DFT results

1. bare RuAl(110), surface Ru atom (bonded to 6 Al and 4 Ru, and to F of the adsorbate; level with the adsorbate-free surface's top heavy atom) beside reacted CF (split into C (on Al and Ru) and F (on Al and Ru)), coverage 1.00 per nm²: PBEsol ΔSCF on r²SCAN+rVV10 geometries (remark: its lab check passed, but had no case like this; other products may be lower) Ru 3d5/2 binding energy shift relative to the substrate peak -0.13 eV